{"formula": "methylated silica glass (SiCOH) with equal numbers of methyl groups and Si atoms (simulation cell Si22C22O33H66)", "case": "one H2O molecule, at one cell's lowest site, centred 2.29 Å from the nearest atom of the undisturbed glass, closest contact H to O 2.09 Å", "xc": "rev-vdW-DF2 on r2SCAN+rVV10 geometries", "remark": "not checked against measurements; the glass is a bond-switching model", "solution energy E_sol (gas-phase reference, negative = bound) [eV]": -0.40}
{"formula": "interstitially incorporated Ir in amorphous SiO2", "case": "charge -1, Fermi level at mid-gap, mean over cells' lowest sites", "xc": "PBEsol on r2SCAN geometries", "remark": "not checked against measurements; a learned potential made the glass", "heat of solution relative to bulk Ir [eV]": 5.97, "E_sol vs. isolated Ir atom [eV]": -2.40}
{"formula": "NiAl", "sg": "Pm-3m", "case": "interstitial fluorine (F_i), most stable site, F next to 2 Al and 2 Ni, F taken from HF with release of H2", "xc": "PBEsol on rescaled r2SCAN geometries", "remark": "not checked against measurements", "solution energy without ZPE correction [eV]": 3.04, "solution energy including r2SCAN zero-point energy [eV]": 2.99}
{"formula": "TiSi2", "sg": "Fddd", "case": "tantalum-for-titanium substitution (Ta_Ti), rich limits set by the pure elements or spontaneous vacancies, ignoring other compounds", "xc": "r2SCAN", "remark": "not checked against measurements", "E_sol(Ta), Ti-rich, μ_Ta = E_bulk(Ta) [eV]": 0.10, "E_sol(Ta), Si-rich, μ_Ta = E_bulk(Ta) [eV]": -1.48}